{"formula": "Nb4Fe5Ge3", "sg": "Amm2", "xc": "r2SCAN", "remark": "the magnetic order is undecided", "site magnetic moment (max.) [μ_B]": 2.52, "saturation magnetization [T]": 0.16, "absolute value of the spin polarization at E_F [%]": 18, "energy of the lowest non-ferromagnetic order relative to the ferromagnetic state [meV per magnetic atom]": -2.3}
{"formula": "Sc4B3Bi", "sg": "No. 187", "xc": "r2SCAN", "site magnetic moment (max.) [μ_B]": 0.53, "saturation magnetization [T]": 0.00, "absolute value of the spin polarization at E_F [%]": 0.00, "energy of the lowest non-ferromagnetic order relative to the ferromagnetic state [meV per magnetic atom]": -18}